DFT results

Compound & Space group & Case & Method & Remark & a_iso(²⁷Al) [MHz] & ²⁷Al anisotropic hyperfine constant b (A∥ = a + 2b) [MHz] \\
\hline
α-alumina & R-3c & F_O–H_i, charge -1, spin 1/2, about C1 symmetry, nucleus: Al with 1 F at 1.82 Å and 5 O at 1.91 to 2.06 Å, 2.66 Å from the atom with the most spin & DD-PBE0 on HSE06 geometries & this charge is never the stable one; the isotropic part lacks core polarization & 417 & 16.8 \\
wurtzite AlN & P63mc & Ge on N's site, charge 0, spin 1/2, about C1 symmetry, nucleus: Al with 3 N at 1.87 to 1.89 Å and 1 Ge at 2.24 Å, 2.24 Å from the atom with the most spin & PBEsol on HSE06 geometries & the isotropic part lacks core polarization & -6.42 & 1.84 \\